Calculated properties

4H-SiC (space group P63mc), interstitial H next to interstitial N, 4H polytype, charge +1, spin 1/2, about Cs symmetry, nucleus: C with 1 H at 1.09 Å, 1 N at 1.35 Å and 2 Si at 1.87 Å, 1.35 Å from the atom with the most spin / HSE06 / isotropic ¹³C hyperfine coupling a -10.7 MHz / axial ¹³C hyperfine coupling b (A∥ = a + 2b) 20.5 MHz / net spin on the atom (in its Voronoi cell) 0.152 electrons / net s spin on the atom (in its PAW sphere) 0.002 electrons / net p spin on the atom (in its PAW sphere) 0.095 electrons
diamond (carbon), native carbon interstitial, charge +1, spin 1/2, about D2 symmetry, nucleus: C with 4 C at 1.50 to 1.55 Å, 3.53 Å from the atom with the most spin, mean of 4 alike / HSE06 / isotropic ¹³C hyperfine coupling a 9.60 MHz / axial ¹³C hyperfine coupling b (A∥ = a + 2b) 1.20 MHz / net spin on the atom (in its Voronoi cell) 0.009 electrons / net s spin on the atom (in its PAW sphere) 0.001 electrons / net p spin on the atom (in its PAW sphere) 0.004 electrons